Simulation summary

With r2SCAN molecular dynamics, we obtain for the recoil ejection of Br from the surface of H/Si(100)-(2×1) (1 H per dimer atom, then H → Br at 1.7 nm⁻²) (outermost Br atom with 1 Br-Si bond to the surface, recoil along the outward surface normal, 1.18 nm² cell, 0 K) (remark: not checked against measurements) an estimated outward translational energy of the desorbed Br atom after a recoil of 4.947 eV of 0.17 eV and an estimated outward translational energy of the desorbed Br atom after a recoil of 5.425 eV of 0.81 eV.